DFT results

The (1 1 0) surface plane of CuRu4Zr5 in No. 123 (film 9.1 angstroms in thickness) was studied in DFT-PBEsol, where its DOS near EF (about ±0.2 eV) equals 0.811 states/eV per atom.